At the DD-RSH-CAM level, Ag_Zn (site 1 of 2) in Mg3Cd2Zn2O7 (#8) (sublattice concentration 1/6) (remark: doubtful) shows a calculated widest gap near the Fermi level of 2.843 eV.